Task: estimate the PBEsol result for Ru [Fm-3m] (tensile axis ∥ [211], all other σij = 0) (remark: past the first instability in r2SCAN).
Answer: true tensile stress (at 7.5% tensile strain) 31.4 GPa, true tensile stress (at 10% tensile strain) 38.4 GPa, true tensile stress (at 12.5% tensile strain) 43.7 GPa, true tensile stress (at 15% tensile strain) 47.1 GPa, true tensile stress (at 17.5% tensile strain) 49.1 GPa and true tensile stress (at 20% tensile strain) 49.1 GPa

Q: What does RPBE//rev-vdW-DF2 give for the reaction MoCp2* → Mo(cyclo[CCHCHCHCH])(Cp)* + H* on Mo/Si-terminated tetragonal MoSi2(110) (remark: this method puts whole depositions too far uphill; an adsorbate's ring lies on the surface, and has nearly left its metal)?
A: The reaction energy (each species adsorbed separately) is -0.03 eV.

Q: What does PBEsol give for ZnO, layered hexagonal, buckling suppressed by constraint, Mn dopant on 16.7% of cation sites (0 GPa, Zn40Mn8O48 quasirandom supercell, single configuration) (remark: not checked against measurements; a structure has almost no gap, so the k-mesh may be too coarse; sensitive to the k-mesh or electronic state)?
A: The energy relative to the wurtzite phase is 105.1 meV per formula unit.

Task: estimate the LC-ωPBE-D3(BJ)/SMD//B3LYP-D4 result for F⁻ attack on a Ti(OH)3-OTi(OH)3 cluster representing TiO2 with Ti–O bond rupture in aqueous medium (1 further explicit water, etchant at 1 mol/L, an alternative to the lowest path found, a path on which the metal first binds the new group) (remark: this method missed its lab check; the metal has fewer neighbors than in many solids, so may react far more easily than its film; the metal may hold too few waters; with so few waters the barrier may be far off; ωB97M-V's barriers on metals are below measured ones; forms with a further bridge, which can be much lower, were left out).
Answer: Gibbs energy barrier at 25 °C (largest rise from the reactants or any minimum reached first) 51.3 kJ/mol

Q: What does rev-vdW-DF2 give for the band of the symmetric Si-H stretch of SiH3 bonded to Si (one mode per cell) at the reacting site after the step Si2H6(g) → SiH3* + SiH3* (at the two atoms of one dimer (bare Si and bare C)) on otherwise H-terminated Si(001)-2×1 (cell area 2.4 nm²) (remark: not checked against measurements; the product may have lower forms)?
A: The infrared intensity (per cell, field normal to the surface) is 4.2 km/mol.

Task: estimate the optB88-vdW//rev-vdW-DF2 result for the splitting of surface-bound HCOOH into surface-bound CHOH and O on the iridium (111) surface already carrying 1.9 cyclopentadienyl ligands per square nanometer (surface cell area 1.61 nm²) (remark: the same calculation in rev-vdW-DF2 missed its lab check on clean surfaces' barriers; the layer has a lower arrangement that the search missed; the clean surface's cell may differ in width).
Answer: energy of the transition state less that on the clean surface, both relative to the gas -0.02 eV

Task: estimate the HSE06 result for C on B's site beside P on N's site in free-standing monolayer h-BN (remark: a charge is only barely stable; such values missed their lab check).
Answer: transition level above valence band (0/-1) 5.56 eV and transition level relative to the vacuum level (0/-1) -1.01 eV

Q: What does r2SCAN with HSE06 band edges give for Sc_Ga in gallium aluminum phosphide (GaAl3P4) [P-43m] (ordered alloy, at the chemical-potential limit that minimizes the defect formation energy, μ_Sc = -3.39 eV and μ_Ga = -1.05 eV referenced to the elements) (remark: the defect may not keep this charge in a larger cell; not checked against measurements)?
A: The formation energy with Fermi level at valence band top (charge -1) is 4.37 eV.